When Fe₅Ni (C2/m, No. 12) (+2.4% uniaxial strain along [010]) is calculated with GGA-PBE, the calculated bandgap is 0.00 eV. When Bi2IrCoO6 (P4mm) is calculated with BLYP, the calculated bandgap is 0.00 eV. When c-boron nitride (+2.4% uniaxial strain along [110]) is calculated with HSE, the calculated bandgap is 5.54 eV. Experimentally, unstrained BN (zincblende, F-43m) has a band gap of 6.4 eV (300 K). When TaWN₂ (Pmm2, No. 25) (+0.75% biaxial strain in the (001) plane) is calculated with GGA-PBE, the calculated bandgap is 0.00 eV. We ran PBE0@PBE on YGa₄AlN₆ (P3m1, No. 156) and found that its calculated bandgap is 3.53 eV. We ran HSEsol on HfZr₂SiO₈ (Cmm2, No. 35) and found that its calculated bandgap is 4.06 eV. When GeSi₅ (I-4m2, No. 119) is calculated with GW (G0W0@PBE), the calculated bandgap is 1.06 eV. When In2AlSb3 (I-4m2) is calculated with WC (remark: doubtful: the gap is so narrow that the bands may be crossed or inverted), the calculated bandgap is 0.07 eV. When SnSi₃Ge₄ (Amm2, No. 38) (-2.4% biaxial strain in the (010) plane) is calculated with HSE, the calculated bandgap is 0.20 eV. We ran HSE on SnSiO₄ (Cmmm, No. 65) and found that its calculated bandgap is 3.59 eV. When SnGeSi₄N₈ (Pm, No. 6) (+3% uniaxial strain along [001]) is calculated with rVV10, the calculated bandgap is 2.52 eV. We ran HSE03 on Cd₂SSe (P3m1, No. 156) (on the lattice of Hg2SSe) and found that its calculated bandgap is 1.35 eV. When hexagonal close-packed elemental sodium is calculated with PW91, the calculated bandgap is 0.00 eV. Measurements on Na (bcc, Im-3m) find a band gap of 0 eV (a metal, no gap). When MnFe₇B₄ (Cmm2, No. 35) is calculated with vdW-DF-cx, the calculated bandgap is 0.00 eV. When CuZr (Pm-3m) (+1% biaxial strain in the (111) plane) is calculated with GGA-PBE, the calculated bandgap is 0.00 eV. We ran HSEsol on InGaP₂ (P-4m2, No. 115) and found that its calculated bandgap is 1.77 eV. As measured, Ga0.5In0.5P (alloy, F-43m) has a band gap of 1.9 eV (298 K, direct, random alloy (disordered Ga/In)). We ran PBEsol+U on Pb3ZrTi2O9 (Cmmm) and found that its calculated bandgap is 2.32 eV. We ran LAK on Nb₃W₂Mo (P3m1, No. 156) (+0.8% uniaxial strain along [11-20]) and found that its calculated bandgap is 0.00 eV. When 8H-ZnS (P63mc) (-1% biaxial strain in the (10-10) plane) is calculated with GGA-PBEsol, the calculated bandgap is 2.13 eV. In experiments on unstrained ZnS (8H, P63mc), the band gap is 3.83 eV. We ran r²SCAN on SnGe₃ (P-6m2, No. 187) (+2% biaxial strain in the (0001) plane) and found that its calculated bandgap is 0.00 eV. When HfZr₂TiSi₄ (Pm, No. 6) (+1.6% biaxial strain in the (100) plane) is calculated with GGA-PBEsol, the calculated bandgap is 0.00 eV. We ran HSE06@PBE on CsCl (caesium chloride) (Pm-3m, No. 221) and found that its calculated bandgap is 6.53 eV. Measurements on it find a band gap of 8.3 eV. We ran DFT-LDA on GeSi₅C₆ (P31m, No. 157) (+0.5% biaxial strain in the (10-10) plane) and found that its calculated bandgap is 2.24 eV. We ran MS2 on YAl7N8 (P3m1) and found that its calculated bandgap is 2.80 eV. We ran PBE0@PBE on BaSrZr₂O₆ (Amm2, No. 38) (+1.5% uniaxial strain along [010], other dimensions held) and found that its calculated bandgap is 5.82 eV. We ran SCAN on SnGe₄Se₅ (Cm, No. 8) and found that its calculated bandgap is 0.19 eV. We ran GGA-PBE on WP (tungsten monophosphide) (P-6m2, No. 187) (+2% uniaxial strain along [11-20], other dimensions held) and found that its calculated bandgap is 0.00 eV. Measurements on unstrained WP (B31, Pnma) find a band gap of 0 eV (a metal, no gap). We ran HSE06@PBE on an ultrathin sheet of AgP₂BiSe₆ (-1.5% biaxial strain in its plane) and found that its calculated bandgap is 2.42 eV. We ran RPBE on B1 sodium bromide and found that its calculated bandgap is 4.14 eV. Experimentally, it has a band gap of 7.7 eV (single crystal). When ramsdellite manganese(IV) oxide (+1.5% biaxial strain in the (001) plane) is calculated with PBE+U, the calculated bandgap is 1.71 eV. When unstrained MnO2 (β) is measured, the band gap is 0.26 eV (thermal gap from intrinsic conduction, intrinsic conductivity vs temperature). We ran PBE+D3(BJ) on Sb2S3 (C2/m) and found that its calculated bandgap is 0.68 eV. Experimentally, Sb2S3 (Pnma) has a band gap of 1.7 eV (0 K). When Al₂PAs (P3m1, No. 156) is calculated with HSE, the calculated bandgap is 2.01 eV.